DFT results

* 4H-CSi, Cᵢ-Nᵢ pair, 4H polytype, charge 0, spin 1/2, about C1 symmetry, nucleus: C with 1 N at 1.43 Å, 1 C at 1.50 Å and 2 Si at 1.84 to 1.85 Å, 1.5 Å from the atom with the most spin: r2SCAN on HSE06 geometries (remark: this charge is never the stable one; in a test radical the isotropic part was over 25% off the all-electron value) isotropic HFCC for ¹³C -14.5 MHz, b(¹³C) (where A∥ = a + 2b) 5.32 MHz
* diamond (C), Cl_C, charge +1, spin 1, about C2v symmetry, nucleus: C with 4 C at 1.52 to 1.55 Å, 2.25 Å from the atom with the most spin, mean of 4 alike: HSE06 isotropic HFCC for ¹³C 17.6 MHz, b(¹³C) (where A∥ = a + 2b) 1.57 MHz, Voronoi atomic spin population ρ 0.029 electrons, atomic s spin population ρs (PAW sphere) 0.005 electrons, atomic p spin population ρp (PAW sphere) 0.012 electrons
* α-quartz SiO2 in P3221, interstitial C, charge +1, spin 1/2, about C1 symmetry, nucleus: C with 1 O at 1.17 Å and 2 Si at 1.97 to 2.00 Å, part of the defect, 1.17 Å from the atom with the most spin: r2SCAN on HSE06 geometries (remark: a lower, rearranged state exists; in a test radical the isotropic part was over 25% off the all-electron value) isotropic HFCC for ¹³C -54.6 MHz, b(¹³C) (where A∥ = a + 2b) 28.2 MHz